Relaxed structures from a DFT study of In on Al's site at the As core of the 30° Shockley partial in AlAs (F-43m)

They can include metastable forms and reference structures, such as a clean host or a free molecule. Learned potentials proposed many of the starting structures, and made any amorphous part.

The defect in the dipole's cell (Al287As288In), relaxed in r2SCAN:
576
Lattice="21.4726 -19.6914 0.9582 20.3661 19.6914 -0.876 0 0 16.0645" pbc="T T T"
As 12.514 9.421 -0.379
Al 14.852 10.231 -0.255
Al 28.77 10.232 -0.315
As 17.222 6.141 -0.207
As 24.188 6.13 -0.177
Al 26.5 6.943 -0.233
Al 19.546 6.951 -0.175
As 19.516 9.408 -0.188
As 26.466 9.4 -0.236
Al 21.837 10.221 -0.184
As 14.878 12.694 -0.23
Al 17.211 13.509 -0.155
Al 24.148 13.493 -0.178
Al 24.26 3.674 -0.12
As 21.835 12.679 -0.148
As 17.276 15.969 -0.065
As 24.167 15.951 -0.102
Al 15.244 0.411 0.036
Al 22.071 0.398 0.027
Al 19.608 16.804 -0.043
As 13.005 -0.486 0.115
Al 26.909 -2.86 0.221
Al 13.023 -2.943 0.275
As 31.693 -3.594 0.368
Al 10.744 -6.312 0.465
Al 31.671 -6.076 0.47
As 10.78 -3.9 0.472
As 8.402 -7.017 0.592
Al 6.098 -2.913 0.706
Al 34.048 -2.818 0.825
As 6.137 -0.443 0.834
Al 3.903 0.441 0.951
As 41.28 -0.424 1.063
Al 38.979 0.409 1.127
As 34.213 -0.375 1.224
As 4.21 2.887 1.191
Al 6.559 3.695 1.243
As 6.652 6.156 1.364
Al 34.546 3.748 1.475
As 34.586 6.197 1.511
Al 8.991 6.972 1.532
As 11.505 2.771 1.555
As 32.238 3.02 1.634
Al 11.349 10.278 1.604
As 13.709 6.14 1.707
Al 29.956 7.005 1.656
As 29.94 9.451 1.675
As 9.59 -0.611 1.759
Al 13.789 3.68 1.768
Al 27.726 3.68 1.827
As 20.71 6.132 1.841
As 27.664 6.141 1.768
Al 23.028 6.946 1.831
Al 16.043 6.955 1.788
As 16.025 9.416 1.765
As 22.994 9.403 1.821
Al 18.354 10.229 1.818
Al 25.309 10.215 1.781
As 25.3 12.672 1.813
As 30.081 -0.429 1.918
As 18.463 2.86 1.891
As 25.422 2.857 1.892
Al 20.781 3.675 1.902
As 18.367 12.689 1.855
Al 20.689 13.508 1.871
Al 23.059 16.801 1.935
As 23.257 -0.423 2.037
Al 11.798 0.378 2.038
Al 25.563 0.401 2.002
As 20.741 15.968 1.958
As 16.308 -0.417 2.102
Al 18.611 0.407 2.053
As 18.758 -16.819 2.206
Al 21.071 -15.987 2.166
As 21.144 -13.527 2.244
Al 21.141 -6.15 2.249
As 21.082 -3.693 2.179
Al 16.441 -2.875 2.209
Al 23.399 -2.877 2.181
Al 16.528 -12.693 2.306
Al 23.466 -12.708 2.251
As 16.533 -10.237 2.331
As 23.492 -10.247 2.28
Al 18.846 -9.423 2.284
Al 25.819 -9.429 2.322
As 18.825 -6.966 2.267
As 25.812 -6.969 2.294
As 14.143 -3.713 2.308
As 28.098 -3.686 2.27
Al 30.422 -2.829 2.305
Al 32.214 0.668 2.301
Al 14.184 -6.172 2.35
Al 28.14 -6.143 2.364
Al 9.564 -3.016 2.397
As 30.491 -10.248 2.455
Al 11.895 -9.455 2.464
As 11.882 -7.006 2.496
As 32.842 -6.937 2.51
Al 7.241 -6.209 2.612
Al 35.187 -6.154 2.726
As 7.253 -3.758 2.667
Al 7.465 0.386 2.729
As 35.242 -3.694 2.814
Al 37.596 -2.885 2.909
As 2.842 -0.425 2.973
Al 0.55 0.418 3.031
As 37.82 -0.43 3.113
Al 35.518 0.373 3.213
As 7.679 2.79 3.246
As 35.665 2.855 3.443
Al 33.433 6.993 3.539
In 10.183 3.589 3.631
As 10.183 6.22 3.584
As 12.526 9.445 3.638
Al 31.145 3.822 3.674
As 31.103 6.256 3.661
Al 12.534 6.976 3.691
Al 28.781 10.242 3.698
As 14.948 2.857 3.832
As 28.889 2.858 3.823
As 17.215 6.133 3.811
As 24.194 6.134 3.836
Al 19.542 6.948 3.843
Al 26.505 6.955 3.78
As 19.517 9.407 3.828
As 26.473 9.413 3.778
Al 14.86 10.249 3.762
Al 21.839 10.224 3.833
As 14.875 12.711 3.789
Al 24.164 13.504 3.838
As 21.952 2.856 3.918
Al 17.281 3.675 3.88
Al 24.259 3.676 3.893
As 21.847 12.685 3.868
Al 17.208 13.516 3.865
As 24.215 15.968 3.914
As 26.689 -0.421 4.045
Al 22.096 0.401 4.033
Al 28.993 0.381 3.963
As 17.261 15.974 3.96
Al 19.591 16.804 3.978
As 19.797 -0.421 4.053
Al 15.086 0.408 4.077
As 22.217 -16.812 4.169
Al 17.6 -15.996 4.229
Al 24.545 -15.983 4.177
As 17.61 -3.698 4.213
As 24.576 -3.697 4.212
Al 19.916 -2.876 4.179
Al 26.898 -2.867 4.245
As 12.749 -0.432 4.19
As 17.669 -13.531 4.299
As 24.627 -13.523 4.263
Al 19.983 -12.708 4.261
Al 26.96 -12.705 4.324
As 20.002 -10.246 4.289
As 26.996 -10.24 4.343
Al 22.323 -9.428 4.285
As 15.357 -6.979 4.342
As 22.308 -6.969 4.265
Al 17.664 -6.155 4.277
Al 24.632 -6.154 4.289
Al 12.959 -2.887 4.299
As 13.071 -10.255 4.44
Al 15.377 -9.433 4.351
Al 29.329 -9.413 4.449
As 29.345 -6.939 4.396
As 31.708 -3.585 4.38
Al 10.69 -6.152 4.488
Al 31.677 -6.073 4.485
As 10.646 -3.66 4.501
As 8.396 -6.996 4.607
Al 6.171 -2.911 4.726
Al 34.086 -2.849 4.828
As 6.429 -0.449 4.824
Al 4.091 0.409 4.946
Al 32.284 0.667 4.89
As 41.214 -0.424 5.093
Al 38.918 0.412 5.164
As 4.24 2.867 5.221
As 34.424 -0.442 5.258
Al 6.579 3.676 5.28
As 6.663 6.141 5.372
Al 34.569 3.753 5.476
As 34.595 6.201 5.529
Al 8.994 6.97 5.576
Al 11.348 10.278 5.624
As 32.281 2.998 5.653
As 13.7 6.125 5.727
Al 29.95 7.014 5.685
As 29.937 9.458 5.695
As 11.475 2.753 5.826
Al 13.783 3.659 5.832
Al 27.716 3.684 5.815
As 27.66 6.145 5.781
Al 16.036 6.949 5.804
Al 23.029 6.944 5.845
As 16.023 9.411 5.779
As 22.993 9.401 5.837
Al 18.353 10.225 5.834
Al 25.308 10.21 5.798
As 25.295 12.665 5.835
As 18.468 2.86 5.904
As 25.414 2.858 5.905
Al 20.785 3.675 5.916
As 20.712 6.132 5.856
As 18.369 12.686 5.867
Al 20.692 13.507 5.884
Al 23.064 16.805 5.937
As 30.278 -0.363 5.96
Al 18.626 0.407 6.036
Al 25.53 0.401 6.033
As 20.746 15.968 5.964
As 16.328 -0.424 6.054
As 23.233 -0.426 6.065
As 18.743 -16.817 6.224
Al 21.06 -15.986 6.186
As 21.078 -3.695 6.202
Al 16.441 -2.88 6.208
Al 23.394 -2.878 6.201
As 21.139 -13.525 6.261
Al 16.534 -12.69 6.322
Al 23.461 -12.7 6.269
As 23.493 -10.24 6.296
Al 18.847 -9.422 6.303
Al 25.822 -9.422 6.341
As 18.823 -6.965 6.289
As 25.821 -6.96 6.31
Al 14.187 -6.176 6.349
Al 21.139 -6.151 6.268
As 14.143 -3.719 6.285
As 28.124 -3.664 6.282
Al 30.453 -2.792 6.317
Al 11.681 0.352 6.3
As 16.535 -10.235 6.353
Al 11.895 -9.459 6.447
As 11.884 -7.011 6.442
Al 28.15 -6.127 6.38
As 30.491 -10.25 6.489
As 32.839 -6.937 6.529
Al 7.237 -6.226 6.641
Al 9.538 -3.021 6.636
As 7.233 -3.78 6.725
Al 35.182 -6.152 6.754
As 35.228 -3.692 6.857
Al 37.58 -2.877 6.937
As 2.868 -0.419 6.92
Al 0.57 0.418 7.002
Al 7.373 0.436 6.958
As 37.769 -0.419 7.173
As 9.544 -0.616 7.261
Al 35.467 0.434 7.303
As 7.785 2.858 7.292
As 35.664 2.892 7.472
As 10.174 6.091 7.606
Al 33.427 7.002 7.553
Al 10.17 3.611 7.672
Al 31.123 3.758 7.665
As 31.113 6.21 7.666
Al 12.51 6.947 7.708
As 12.514 9.422 7.654
Al 28.771 10.231 7.718
As 28.855 2.884 7.829
As 17.222 6.143 7.826
Al 26.5 6.943 7.799
As 19.517 9.41 7.845
As 26.466 9.4 7.796
Al 14.852 10.232 7.777
Al 21.838 10.223 7.849
As 14.878 12.694 7.803
Al 29.03 0.434 7.913
As 14.993 2.857 7.862
As 21.949 2.854 7.937
Al 17.306 3.688 7.901
Al 24.26 3.673 7.911
As 24.188 6.13 7.855
Al 19.547 6.953 7.858
As 21.837 12.681 7.886
Al 17.211 13.51 7.878
Al 24.151 13.496 7.855
As 24.173 15.955 7.932
As 26.728 -0.411 8.031
As 17.276 15.969 7.968
Al 19.608 16.804 7.99
As 19.761 -0.418 8.077
Al 15.25 0.412 8.076
Al 22.07 0.398 8.059
As 22.218 -16.813 8.18
Al 24.544 -15.984 8.19
As 17.592 -3.693 8.231
As 24.585 -3.691 8.225
Al 19.903 -2.873 8.196
As 13.011 -0.482 8.182
Al 17.606 -15.989 8.253
As 17.672 -13.527 8.318
As 24.628 -13.524 8.271
Al 19.985 -12.705 8.279
Al 26.964 -12.717 8.335
As 20.006 -10.245 8.306
Al 22.325 -9.426 8.302
As 22.313 -6.967 8.28
Al 17.653 -6.151 8.294
Al 24.636 -6.149 8.303
Al 13.024 -2.941 8.32
Al 26.909 -2.86 8.254
As 26.996 -10.248 8.358
Al 15.365 -9.428 8.368
As 15.34 -6.97 8.36
As 29.34 -6.94 8.417
As 31.693 -3.594 8.401
As 13.05 -10.234 8.457
Al 29.325 -9.412 8.472
Al 10.746 -6.315 8.498
Al 31.671 -6.077 8.505
As 10.782 -3.903 8.505
As 8.403 -7.019 8.626
Al 6.104 -2.904 8.743
Al 34.048 -2.818 8.858
As 6.152 -0.429 8.88
Al 3.912 0.442 8.987
As 41.279 -0.424 9.096
Al 38.978 0.409 9.161
As 4.236 2.886 9.235
As 34.212 -0.375 9.256
Al 6.597 3.686 9.296
As 6.655 6.148 9.4
Al 34.544 3.748 9.507
As 34.586 6.197 9.543
Al 9 6.94 9.583
Al 11.347 10.269 9.639
As 11.448 2.816 9.716
As 32.237 3.02 9.666
As 13.709 6.139 9.739
Al 29.956 7.004 9.688
As 29.94 9.45 9.707
As 9.6 -0.62 9.792
Al 13.771 3.681 9.822
As 27.664 6.141 9.801
Al 16.042 6.955 9.821
As 16.024 9.415 9.797
Al 25.31 10.215 9.813
As 25.301 12.672 9.846
As 18.471 2.859 9.929
As 25.423 2.858 9.923
Al 20.786 3.676 9.937
Al 27.726 3.68 9.858
As 20.711 6.133 9.874
Al 23.028 6.947 9.863
As 22.995 9.404 9.853
Al 18.353 10.228 9.851
As 18.366 12.688 9.887
Al 20.689 13.508 9.904
As 30.081 -0.428 9.95
Al 25.563 0.402 10.034
As 20.741 15.968 9.99
Al 23.06 16.802 9.967
As 16.314 -0.419 10.138
As 23.257 -0.423 10.068
Al 11.79 0.398 10.095
Al 18.616 0.406 10.087
As 18.756 -16.819 10.241
Al 21.068 -15.987 10.203
As 21.082 -3.693 10.21
Al 16.444 -2.876 10.243
Al 23.399 -2.876 10.213
As 21.143 -13.527 10.278
Al 16.527 -12.693 10.338
Al 23.465 -12.706 10.285
As 23.491 -10.246 10.313
Al 18.845 -9.424 10.316
As 18.824 -6.966 10.298
As 25.812 -6.969 10.327
Al 21.14 -6.15 10.28
As 14.147 -3.717 10.346
As 28.097 -3.685 10.303
Al 30.422 -2.829 10.338
Al 32.214 0.668 10.333
As 16.533 -10.238 10.362
Al 25.817 -9.43 10.355
Al 14.185 -6.175 10.384
Al 28.138 -6.141 10.4
Al 9.567 -3.021 10.431
As 30.495 -10.273 10.498
Al 11.896 -9.456 10.497
As 11.883 -7.008 10.529
As 32.84 -6.944 10.544
Al 7.242 -6.21 10.644
As 7.256 -3.758 10.7
Al 35.185 -6.158 10.759
As 35.24 -3.698 10.846
Al 7.502 0.414 10.767
Al 37.594 -2.887 10.941
As 2.843 -0.425 11.004
As 37.818 -0.432 11.145
Al 0.551 0.418 11.063
Al 35.516 0.372 11.246
As 7.819 2.825 11.291
As 35.662 2.855 11.475
Al 10.189 3.593 11.642
As 10.181 6.078 11.62
Al 33.433 6.993 11.572
Al 31.144 3.822 11.707
As 31.103 6.255 11.694
Al 12.512 6.942 11.725
As 12.514 9.418 11.671
Al 28.782 10.242 11.73
As 17.215 6.133 11.843
Al 26.506 6.956 11.812
As 26.474 9.413 11.811
Al 14.849 10.234 11.794
As 14.869 12.699 11.821
As 14.951 2.855 11.866
As 28.889 2.858 11.856
Al 17.284 3.675 11.914
Al 24.263 3.677 11.925
As 24.195 6.135 11.869
Al 19.542 6.948 11.875
As 19.517 9.407 11.86
Al 21.839 10.225 11.865
As 21.848 12.686 11.9
Al 17.203 13.51 11.897
Al 24.165 13.506 11.87
As 24.219 15.972 11.945
Al 28.993 0.381 11.995
As 21.957 2.856 11.951
As 17.258 15.97 11.992
Al 19.588 16.802 12.009
As 19.801 -0.423 12.086
As 26.688 -0.419 12.077
Al 15.088 0.406 12.11
Al 22.099 0.401 12.066
As 22.222 -16.812 12.201
Al 24.552 -15.983 12.209
As 17.613 -3.701 12.246
As 24.575 -3.696 12.243
Al 19.919 -2.877 12.211
As 12.752 -0.434 12.228
Al 17.596 -15.996 12.261
As 17.668 -13.531 12.331
As 24.627 -13.523 12.295
Al 19.982 -12.706 12.293
As 20.001 -10.245 12.321
Al 22.321 -9.426 12.316
As 22.306 -6.968 12.297
Al 17.666 -6.157 12.309
Al 24.63 -6.153 12.32
Al 12.961 -2.889 12.335
Al 26.897 -2.865 12.278
Al 26.96 -12.707 12.357
As 26.996 -10.241 12.375
Al 15.378 -9.436 12.383
As 15.359 -6.984 12.374
As 29.345 -6.944 12.428
As 31.707 -3.588 12.412
As 13.071 -10.256 12.473
Al 29.331 -9.421 12.481
Al 10.692 -6.153 12.522
Al 31.676 -6.076 12.518
As 10.648 -3.661 12.535
As 8.397 -6.997 12.639
Al 6.175 -2.901 12.753
As 6.436 -0.434 12.846
Al 34.085 -2.85 12.86
Al 32.283 0.667 12.922
Al 4.094 0.412 12.973
As 41.211 -0.425 13.123
Al 38.916 0.412 13.195
As 4.264 2.87 13.242
As 34.423 -0.443 13.29
Al 6.612 3.677 13.295
As 6.663 6.142 13.404
Al 34.568 3.753 13.508
As 34.594 6.201 13.562
Al 9.004 6.939 13.591
As 11.401 2.785 13.724
As 32.28 2.998 13.686
Al 29.951 7.014 13.718
As 29.937 9.458 13.728
Al 11.347 10.27 13.654
Al 13.746 3.655 13.841
Al 27.717 3.685 13.848
As 13.697 6.12 13.76
As 27.66 6.145 13.814
Al 16.033 6.944 13.836
As 16.02 9.407 13.811
Al 25.309 10.211 13.83
As 18.476 2.859 13.933
As 25.415 2.859 13.938
Al 20.79 3.675 13.948
As 20.713 6.132 13.888
Al 23.03 6.945 13.877
As 22.994 9.401 13.869
Al 18.35 10.223 13.865
As 18.367 12.684 13.899
As 25.295 12.666 13.866
Al 20.69 13.506 13.915
As 30.277 -0.362 13.992
As 20.745 15.967 13.995
Al 23.063 16.806 13.966
As 16.332 -0.427 14.085
As 23.234 -0.426 14.098
Al 18.628 0.405 14.068
Al 25.531 0.402 14.067
Al 21.057 -15.985 14.214
As 21.079 -3.695 14.235
Al 16.444 -2.882 14.24
Al 23.394 -2.878 14.234
As 18.741 -16.817 14.254
As 21.138 -13.524 14.292
Al 23.46 -12.698 14.299
As 23.491 -10.238 14.327
Al 18.847 -9.423 14.336
As 18.823 -6.966 14.322
As 25.82 -6.958 14.341
Al 21.139 -6.151 14.301
As 14.149 -3.727 14.313
As 28.123 -3.663 14.313
Al 30.452 -2.792 14.349
Al 11.659 0.387 14.308
Al 16.533 -12.69 14.355
As 16.535 -10.235 14.386
Al 25.819 -9.421 14.371
Al 14.189 -6.182 14.38
Al 28.149 -6.126 14.409
As 30.497 -10.274 14.511
Al 11.895 -9.459 14.48
As 11.884 -7.012 14.476
As 32.838 -6.943 14.56
Al 7.237 -6.223 14.671
Al 9.538 -3.014 14.668
Al 35.181 -6.156 14.785
As 7.234 -3.776 14.752
As 35.228 -3.695 14.888
As 2.865 -0.418 14.945
Al 37.579 -2.879 14.969
Al 0.568 0.418 15.029
Al 7.366 0.438 14.988
As 37.768 -0.42 15.205
As 9.539 -0.606 15.291
Al 35.467 0.434 15.334
As 7.775 2.859 15.328
As 35.664 2.892 15.504
Al 10.164 3.611 15.642
As 10.174 6.091 15.639
Al 33.427 7.002 15.586
Al 31.123 3.758 15.698
As 31.113 6.209 15.699
Al 12.509 6.946 15.741
Al 29.03 0.434 15.945
As 14.989 2.856 15.866
As 28.856 2.884 15.862
Al 17.303 3.686 15.92
As 21.95 2.854 15.97
As 19.761 -0.418 16.11
As 26.728 -0.411 16.064
As 22.218 -16.812 16.203
Al 24.544 -15.982 16.204
Al 19.903 -2.874 16.229
Al 17.606 -15.989 16.285
As 24.627 -13.522 16.299
Al 19.985 -12.705 16.311
As 20.006 -10.244 16.339
Al 22.325 -9.426 16.335
As 22.313 -6.967 16.314
Al 17.653 -6.151 16.328
Al 24.636 -6.149 16.335
As 17.593 -3.693 16.264
As 24.586 -3.691 16.258
As 17.672 -13.527 16.35
Al 26.962 -12.712 16.364
As 26.995 -10.245 16.386
Al 15.366 -9.428 16.401
As 15.341 -6.971 16.394
As 29.34 -6.939 16.441
As 13.051 -10.234 16.49
Al 29.326 -9.412 16.488
